| compound | symmetry | functional | result |
|---|---|---|---|
| TlPd5As(001) surface | P4/mmm | r2SCAN+rVV10 | surface energy 1.48 J m⁻² |
| LaPa4 | P4/nmm | r²SCAN | magnetic moment 0.00 μB per atom |